First-principles data

According to transition-state theory on r²SCAN+rVV10, the reaction O-H* + Hf(NMe2)4 → O-Hf(NMe2)3* + HNMe2 (Hf(NMe2)4 = tetrakis(dimethylamido)hafnium) at a full inhibitor layer of phenylphosphonic acid (bound by PhPO3H2 + OH* → PC6H5O3* + H* + H2O; 3.3 per nm²), less one molecule per cell, on amorphous HfO₂ film surface with an areal OH density of 6.7/nm² (lateral cell area 1.19 nm², under 10 Pa of gas) (remark: not checked against measurements; one patch of a glass that a learned potential made; with estimated vibrations) has a base-10 logarithm of the per-site net rate in s⁻¹ at 150 °C, assuming no competing reactions of 0.0, a base-10 logarithm of the per-site net rate in s⁻¹ at 250 °C, assuming no competing reactions of -1.0 and a base-10 logarithm of the per-site net rate in s⁻¹ at 350 °C, assuming no competing reactions of -1.7. At the transition-state theory on rev-vdW-DF2//r²SCAN+rVV10 level, the reaction O-H* + HfCl4 → O-HfCl3* + HCl at a full inhibitor layer of octylphosphonic acid (bound by OctPO3H2 + OH* → PC8H18O3* + H2O; 4.1 per nm²), less one molecule per cell, on amorphous SiO₂ film surface with an areal OH density of 4.1/nm² (lateral cell area 1.45 nm², under 10 Pa of gas) (remark: not checked against measurements; from a constrained structure, not a true saddle; one patch of a glass that a learned potential made; the reference layer relaxed to a lower form; the slab has a lower form; the top may be a constrained point on the way into the layer; with estimated vibrations) shows a base-10 logarithm of the per-site net rate in s⁻¹ at 150 °C, assuming no competing reactions of 0.0, a base-10 logarithm of the per-site net rate in s⁻¹ at 250 °C, assuming no competing reactions of -0.1 and a base-10 logarithm of the per-site net rate in s⁻¹ at 350 °C, assuming no competing reactions of -0.1.